Computed values

formula, symmetry, case, method, result, measured
triclinic Zr₃TiO₈ (zirconium titanium oxide), P1, -, HSE, calculated min. direct gap 4.96 eV, -
hexagonal Hf₃Ta₂Ge₃ (hafnium tantalum germanide), P6₃/mcm, (101̄0) surface plane, the study of adsorption in HSE06+D4 (starting from r2SCAN's structures), HSE06-D4 Ead of H -1.461 eV, -
tetragonal Ba₃Hf₂O₇ (barium hafnium oxide), I4/mmm, -, r2SCAN+rVV10, total magnetic moment per atom 0.0 Bohr magnetons per atom, -
cubic V₃Ga₂N (vanadium gallium nitride), P4₁32, (111) surface plane, r2SCAN+rVV10, surface energy σ 2.3 J/m², -
SrMgF4, P21, -, r²SCAN, theoretical density 3.94 g cm⁻³; energy above the convex hull of competing phases 16 meV per atom; E_coh per atom 5.19 eV atom⁻¹, "SrMgF4 (Cmcm): density = 3.9 g/cm³ (X-ray density, X-ray powder diffraction)"
rhombohedral Ta₄Sr₃O₁₂F₂, R3̄m, -, "r2SCAN (on a learned potential's structures, which DFT didn't relax again where its forces were small, with any size correction from that potential's own relaxations)", "Em (O vacancy, 3D) 2.11 eV", -
MoSi2-type ZnTi₂, -, -, r2SCAN+rVV10, average volume per atom 16 Å^3/atom, -
hexagonal Sc₅Pb₃ intermetallic, P6₃/mcm, (112̄2) surface plane, r2SCAN+rVV10, workfunction 3.8 eV, -
cubic ScZr₃N (scandium zirconium nitride), Pm3̄m, (111) surface plane, r²SCAN, workfunction 4.1 eV, -
Ni6InSi, P4/mmm, -, r²SCAN, surface energy γ of the lowest-energy face in its most stable termination 1.00 J/m²; work function of the most stable termination of the lowest-energy surface 4.19 eV, -
rhombohedral Cd₄ZnS₅ (cadmium zinc sulfide), R3m, -, HSE, calculated min. direct gap 2.20 eV; calculated band-gap energy (incl. SOC) 2.17 eV, -
Zn16AuSi15O48, P1, -, r²SCAN, average volume per atom 11 Å^3/atom, -
stannite CdCu₂SiTe₄, -, -, r2SCANh, calculated min. direct gap 1.32 eV; calculated band-gap energy (incl. SOC) 1.13 eV; theoretical density 5.78 g cm⁻³; energy above the convex hull of competing phases -4 meV per atom, "density = 5.8811 g/cm³ (tetragonal, calculated from X-ray cell)"
β-AlF₃, -, chlorine interstitial defect (Clᵢ), "the study of a defect (r2SCAN, against HSE06's band edges)", "mid-gap defect formation energy in the most favourable chemical-potential limit 2.54 eV; Cl_i formation energy (EF at midgap, elemental Cl reference) 1.34 eV", -
monoclinic KAlTe₂ (potassium aluminum telluride), C2/c, against: water, G₀W₀@r2SCAN, calculated G0W0 band gap 3.68 eV, -
orthorhombic WIr₂ intermetallic, Immm, (110) surface plane, r²SCAN, workfunction 5.2 eV, -
trigonal Ga₂Mg₂Se₃S₂(0001), P3̄m1, -, r2SCAN+rVV10, IP 5.1 eV, -
tetragonal HoZrSb (holmium zirconium antimonide), I4/mmm, -, r2SCAN+rVV10, average volume per atom 25 Å^3/atom, -
hexagonal Ti₄GaAlN₂ (titanium gallium aluminum nitride), P6̄m2, -, HSE, theoretical density 5.12 g cm⁻³; energy above the convex hull of competing phases 0 meV per atom, -
triclinic AlInCu₂SeS₃, P1, antimony at the selenium position (SbSe), "the study of a defect (r2SCAN, against HSE06's band edges)", mid-gap defect formation energy in the most favourable chemical-potential limit 1.34 eV; defect formation energy at mid-gap on the lowest-energy site under the most favorable growth conditions 1.34 eV, -
triclinic TcAg₂₄P₇Te₃₂, P1, -, r2SCAN+rVV10, average volume per atom 29 Å^3/atom, -
C15 Ir₂Y(210), Fd3̄m, -, GGA-PBEsol, surface energy σ 2.4 J/m², -
triclinic Cu₃Nb₂O₈ (copper niobium oxide), P1̄, -, r²SCAN, theoretical density 5.59 g cm⁻³; energy above the convex hull of competing phases 28 meV per atom; E_coh per atom 5.52 eV atom⁻¹, -
tetragonal TiTaN₂ (titanium tantalum nitride), P4/mmm, (100) surface plane, r2SCAN+rVV10, surface energy σ 2.3 J/m², -